Calculated properties

According to r2SCAN on HSE06 geometries, H_i–Al_Hf in o-HfO2 (#29) (charge +1, spin 1/2, about C1 symmetry, nucleus: O with 1 H at 0.98 Å, 1 Al at 1.94 Å and 2 Hf at 2.37 to 2.57 Å, 2.73 Å from the atom with the most spin) (remark: a lower, rearranged state exists; the electron may be partly the host's own; in a test radical the isotropic part was over 25% off the all-electron value) has an isotropic part of the ¹⁷O hyperfine tensor of -7.53 MHz and a ¹⁷O anisotropic hfi parameter (A∥ − a)/2 of -4.62 MHz.

According to DD-PBE0 on HSE06 geometries, Zr_Al–Zr_Al in corundum (Al2O3) (charge +1, spin 1/2, about D3 symmetry, nucleus: O with 3 Al at 1.85 to 2.00 Å and 1 Zr at 2.02 Å, 2.02 Å from the atom with the most spin, mean of 6 alike) has an isotropic part of the ¹⁷O hyperfine tensor of -2.13 MHz, a ¹⁷O anisotropic hfi parameter (A∥ − a)/2 of -2.02 MHz and a ∫(ρ↑ − ρ↓) dV over the atom's Voronoi cell of 0.017 electrons.

According to DD-PBE0 on HSE06 geometries, the Ni_Zr defect in m-ZrO2 (charge 0, spin 1, about C1 symmetry, nucleus: O with 1 Ni at 2.18 Å and 2 Zr at 2.25 to 2.28 Å, 2.18 Å from the atom with the most spin) (remark: a lower, rearranged state exists) has an isotropic part of the ¹⁷O hyperfine tensor of -44.0 MHz, a ¹⁷O anisotropic hfi parameter (A∥ − a)/2 of -62.6 MHz, a ¹⁷O quadrupolar coupling constant CQ of -14.8 MHz and a ∫(ρ↑ − ρ↓) dV over the atom's Voronoi cell of 0.951 electrons.

At the HSE06 level, S_O–Mg_Ga in beta-Ga2O3 (#12) (charge 0, spin 1/2, on the O site with 3 Ga at a mean 1.91 Å and the Ga site with 6 O at a mean 2.00 Å, about C1 symmetry, nucleus: O with 3 Ga at 1.88 to 2.04 Å, 2.49 Å from the atom with the most spin) (remark: this charge is never the stable one) shows an isotropic part of the ¹⁷O hyperfine tensor of -90.1 MHz, a ¹⁷O anisotropic hfi parameter (A∥ − a)/2 of -43.2 MHz, a ¹⁷O quadrupolar coupling constant CQ of 3.75 MHz, a quadrupole asymmetry parameter of 0.60, a ∫(ρ↑ − ρ↓) dV over the atom's Voronoi cell of 0.261 electrons and a local s-channel spin population (PAW-sphere projection) of 0.012 electrons.

At the PBEsol on HSE06 geometries level, Li_Mg–Ga_Mg in MgO (charge +1, spin 1/2, about Cs symmetry, nucleus: O with 6 Mg at 2.08 to 2.15 Å, 2.92 Å from the atom with the most spin, mean of 2 alike) (remark: HSE06, which gave the structure, may spread the hole too far) shows an isotropic part of the ¹⁷O hyperfine tensor of -1.34 MHz, a ¹⁷O anisotropic hfi parameter (A∥ − a)/2 of -7.00 MHz, a ¹⁷O quadrupolar coupling constant CQ of -0.76 MHz and a ∫(ρ↑ − ρ↓) dV over the atom's Voronoi cell of 0.044 electrons.